[r²SCAN] Nb2Ir6B (311) surface (Fm-3m, no. 225): electron work function = 4.74 eV
[r²SCAN] Mn2Co3Ga (100) surface (Cmmm, no. 65): electron work function = 4.46 eV
[r²SCAN] L12 scandium trialuminide (111) surface (Pm-3m, no. 221): electron work function = 4.37 eV
[r²SCAN+rVV10] Sr2RuN2 (I4/mmm), (110) surface: electron work function = 3.25 eV